First-principles data

rev-vdW-DF2//r2SCAN+rVV10 predicts that the reaction Al(HCOO)2* + F* + HCOOH(g) → Al(HCOO)3* + HF(g) at a top Al atom (originally bonded to 5 F) on amorphous AlF3 (1.39 nm² cell) (remark: not checked against measurements; a state may be metastable; one site of one small amorphous model) has a reaction energy of ligand uptake of -0.06 eV.
r2SCAN+rVV10 predicts that the reaction AlBr* + F* + HBr(g) → AlBr2* + HF(g) at a top Al atom (originally bonded to 3 F and 3 O) on fluorinated α-Al2O3 (0001) surface with an F coverage of 10.2 nm⁻² (rebuilt surface geometry, in-plane cell area 1.37 nm²) (remark: not checked against measurements; the starting site has a lower form; the surface has many rebuilt forms, and lower ones may exist) has a reaction energy of ligand uptake of 0.35 eV.